Simulation summary

At the optB88-vdW//rev-vdW-DF2 level, the reaction HCOOH* + Cl* → HCOO* + HCl* on Mo(111) (remark: the same calculation in rev-vdW-DF2 missed its lab check; freeing the products takes more than this barrier; no saddle, and the path may rise further; a reactant or product has no intact minimum) shows a forward barrier on the proposed reaction coordinate, measured from the reactants adsorbed apart from each other of 1.10 eV.